| Compound | Case | Theory | Remark | ΔE$_{co}$-ads of the two molecules prior to reaction (negative means binding) [eV] |
|---|---|---|---|---|
| OH-covered SiO$_{2}$ (101) surface (α-cristobalite model) with 4.9 (Si-O)3Si-OH groups per nm² | etch step (*O)3SiF + HF(g) + NH3(g) → (*O)2SiF2 + *OH + NH3(g) (HF breaking the Si-O back bond, with NH3 as the proton's relay), periodic surface cell, 1.63 nm² in area | HSE06-D3(BJ)//r²SCAN+rVV10 | not checked against measurements; a proton is already shared or passed in the adsorbed state | -1.59 |